Calculated properties

formula & symmetry & method & mean atomic volume [Å³ per atom] \\
\hline
Li₂BeC₂N₄ & No. 132 & HSE06 & 12.5 \\
MgB₂O₄ & No. 4 & r²SCAN & 8.0 \\